Calculated properties

formula, symmetry, case, functional, remark, result
a regular As-As bond with added NH near the interface of Al2O3 on As-terminated GaAs(001), -, "1.0 Å into the GaAs from interface 1, the upper As-terminated (001) face of GaAs against Al2O3", HSE06 hybrid DFT, one site in one model; the defect moves or rebonds away from this site, "integrated spin density in charge state +1 1 μ_B; largest atomic Hirshfeld spin population, on As, charge state +1 0.64 μ_B"
zinc-blende GaP, F-43m, "Ir on Ga's site, net spin 3 μB at charge -1 and 2 μB at charge -2", HISS, the spin is unsure; this method missed its lab check, (−1/−2) level relative to the valence band maximum 2.14 eV; (−1/−2) level's depth below the conduction band minimum 0.40 eV
α-quartz GeO2, P3_121, Ge-site Be, HSE06 hybrid DFT, -, photoluminescence linewidth at 300 K for recombination of a conduction-band electron with the defect in charge state -1 0.75 eV
interstitial Rh in amorphous SiBCN containing 8% H, -, "charge state q = 0, arithmetic mean over cells", r2SCAN meta-GGA, the glass is a bond-switching model; charge or spin leaves the guest in some cells, "Bader net charge q_B of Rh at the top of the migration barrier 0.29 e; net spin moment at the migration saddle point 1 μ_B; shortest interatomic distance to Rh at the migration transition state 2.15 Å; E_strain(TS) of the amorphous host, migration -0.15 eV"
hexagonal La2O3, P-3m1, "Si-N pair (Si_La–N_O), charge +3, at a 4-fold site of O, C1 symmetry, local vibrational mode: the highest of 5, mainly a stretch of O-N", r2SCAN meta-GGA, -, "fraction of the mode's kinetic energy localized on the defect's N atom 0.56; modal KE fraction (O neighbour, 1.37 Å from defect N) 0.43; angle between the c axis and the displacement of the defect N atom 46 degrees"
β-Ga2O3, C2/m, "In-Ca pair (In_Ga–Ca_Ga), charge +1, spin 1, on the Ga site with 6 O at a mean 2.00 Å and the Ga site with 6 O at a mean 2.00 Å, about C1 symmetry, nucleus: Ga with 6 O at 1.93 to 2.07 Å, 5.26 Å from the atom with the most spin", PBEsol on HSE06 geometries, -, C_Q(⁶⁹Ga) 11.3 MHz; site spin magnetisation (Voronoi-cell integration) -0.004 electrons
"bilayer of α-In2Se3-type In2Te3, top layer fourfold side down and bottom layer fourfold side up, sliding from AcBbA BcCaB to AcBbA CaAbC stacking", -, "stacking sequence read from the bottom up, capital letters denote anions", r2SCAN+rVV10, "not checked against measurements; a layer's own planes slip at some shifts, so it may keep its form only by symmetry; a change to the β form may be easier than sliding", energy barrier to lateral sliding of the layers 23.31 meV per unit cell; areal sliding energy barrier 1.439 meV Å⁻²
non-crystalline In–Ga–Zn oxide with [In]:[Ga]:[Zn] = 5:1:6, -, "O atom (bonded to 3 In and 1 Ga; 3.33 Å from the defect) at interstitial H (charge -1; as a hydroxyl; nearest metals Zn at 2.5 Å, Zn at 2.6 Å, Ga at 2.6 Å, Zn at 2.7 Å and Zn at 3.0 Å)", r2SCAN meta-GGA, "such values missed their lab check; a learned potential made the glass; it may ionize in a larger cell; metals trap two of the electrons, and in HSE06 such forms are almost never as stable as charge +1; includes a lasting rearrangement of the glass; the sign means little, as η is near 1", oxygen-17 quadrupolar coupling C_Q 3.11 MHz; quadrupolar asymmetry parameter η_Q 0.91